First-principles data

Co2Al3 (space group I4/mmm) was studied in r²SCAN, where its product of bulk resistivity and electron mean free path equals 20.5 10⁻¹⁶ Ω m², its ρλ along the best axis equals 15.1 10⁻¹⁶ Ω m², its resistivity × electron MFP, worst axis equals 75.3 10⁻¹⁶ Ω m² and its degree of current spin polarization (negative when minority-spin dominated) equals 0.00 %.